We ran r2SCAN+DMFT at 600 K with a fixed double counting on TiW2Mn2 [R-3m] (double counting: fixed, bands: r2scan, kelvin: 600) and found that its relative DMFT spectral weight of the magnetic ions at the poorer gap edge (taken as 0 for no gap or a gap set by a wide band) is 0.00 %.

When Sr4Be3Si20(1 1 1) [Pm-3n] is calculated with r2SCAN, the E_surf is 0.95 J m-2.

When Sr2ZnGeS5 [Pbca] is calculated with r2SCAN, the calculated smallest direct gap is 2.65 eV.

We ran r2SCAN on KTlBiF6 [P21/c] and found that its K0 is 33 GPa.